First-principles data

silicon (100) surface in the 2×1 reconstruction with one chlorine atom bonded to each dimer atom, reacted HCHO (inserted into a surface Si-Si bond), coverage 0.85 per nm² by r2SCAN on r2SCAN+rVV10 geometries (remark: other products may be lower) → adsorbate-induced VL shift vs. the surface before adsorption -0.22 eV